TiVGaN (space group P-3m1), (10-12) facet; r2SCAN; work function: 3.7 eV
Mn4Al11 (space group P-1), (001) facet; r2SCAN; work function: 4.3 eV